{"formula": "hydroxylated α-Al2O3(0001) surface with 15.3 bridging OH groups per nm²", "case": "Cl atom (bonded to Al; accepting 2 H bonds from O; one of 2 alike) of intact adsorbed AlMeCl2, θ = 0.73 nm⁻²", "xc": "PBEsol ΔSCF on r²SCAN+rVV10 geometries", "remark": "its lab check passed, but had no case like this", "core-level Cl 2p3/2 binding energy (from the vacuum level of the adsorbate-free surface, calibrated to one measured line) [eV]": 203.45}
{"formula": "gas-phase dissociation GeCl2(OiPr)⁺ → GeCl(OiPr) + Cl⁺", "xc": "ωB97M-V//ωB97X-D3(BJ)", "remark": "not checked against measurements; the ion is at best metastable", "dissociation energy at 0 K [eV]": 6.96}
{"formula": "single K atom on free-standing graphene with an O-doped divacancy (4 rim C atoms replaced by O)", "xc": "RPBE on r²SCAN+rVV10 geometries", "remark": "not checked against measurements", "barrier to pass through the sheet from where it lands [eV]": 3.43}
{"formula": "bare TiN(100)", "case": "C atom (bonded to 2 H, C and S) of intact adsorbed BuSH, coverage 0.86 per nm²", "xc": "RPBE ΔSCF on r²SCAN+rVV10 geometries", "remark": "its lab check passed, but had no case like this; the hole is probably overscreened in this small cell", "core-level C 1s binding energy (from the Fermi level, calibrated to one measured line) [eV]": 286.38}